Computed values

[DD-r2SCAN] 3C-SiC (F-43m), Co on Si's site, net spin 0 μB at charge +1 and 1 μB at charge 0: trap level Et − Ev (0/+) = 1.09 eV, trap depth Ec − Et (0/+) = 1.51 eV